DFT results

TlRb2KCl6 [R-3, #148] by PET-OMat-S (machine-learned potential) => cell volume per atom 34.6 Å^3/atom
YK2O6Cl [Fm-3m, #225] by r2SCAN+D3(BJ)-ATM (remark: doubtful) => hole conductivity effective mass (directional harmonic mean) 1.943 m_e
MnAuSb [P4/nmm, #129] by AM05 (remark: not the ground state) => net magnetic moment μ 1.06 μ_B/atom
KYTe2 [P-3m1] by PBEsol => bulk modulus 30 GPa
Zn2K3RbAs2H2 [Pm, #6], uniaxial strain ε = -2.4% along [001] by HSE06 => calculated band gap 2.37 eV
Zn2CaSiAs [I4mm, #107] by PBEsol => calculated band gap 0.00 eV
ZnVBaF6 [P312, #149] by PBEsol => bulk modulus 65 GPa
Al3CuNi2 [Cmmm, #65] by LDA => wavenumber of the lowest-lying optical phonon at the Brillouin zone centre (negative if imaginary) 82.44 1/cm
CaCu2GeS4 [I-42m, #121] by PBEsol => cell volume per atom 20.0 Å^3/atom
In4NAs3 [R3m, #160], -2.4% biaxial strain in (0001), no Poisson relaxation by PBEsol => near-Fermi-level density of states (DOS, window half-width ≈ 0.2 eV) 0.108 states/eV per atom, elastic strain energy 13.16 meV atom⁻¹, mean in-plane stress σ∥ (positive = tensile) -3.735 GPa
AuSr2O2Br [R-3m, #166] by PBEsol => bulk modulus 52 GPa
CsIBr6 [R-3m, #166] by HISS+SOC => calculated minimum vertical band gap 1.614 eV
SnSrF6 [P312, #149] by HSE06 => calculated minimum vertical band gap 8.050 eV
orthorhombic lanthanum yttrium oxide by DD-RSH-CAM+SOC => calculated minimum vertical band gap 7.717 eV
Ga2InScN4 [P3m1, #156], external pressure of 3 GPa by PBEsol => cell volume per atom 12.9 Å^3/atom
HfZrN [P3m1] by PBEsol => elastic stiffness coefficient c13 96.79 GPa, elastic stiffness coefficient c33 331.2 GPa, elastic stiffness coefficient c44 35.47 GPa, direction-averaged ωp 4.073 eV, unscreened plasma energy in the basal plane 3.923 eV, c-axis unscreened plasma energy 4.357 eV